Calculated properties

rev-vdW-DF2 run on reaction Rh(acac)(cod)* → Rh(cod)* + acac* on Rh(111) precovered with 15.9 Zn per nm², 1.57 nm² cell, acac: acetylacetonate, cod: 1,5-cyclooctadiene finished: dTS(Rh-O), breaking bond = 2.51 Å, transition-state imaginary-mode wavenumber with immobile slab atoms, sign dropped = 47 cm-1, q_ads(TS), net Bader charge = -0.69 e, zero-point energy correction to the forward activation energy = -0.08 eV